Computed values

With AM05, we obtain for Zr₃Ni₄ (I4/mmm) a density of states within about 0.2 eV of the Fermi level of 0.873 states/eV per atom.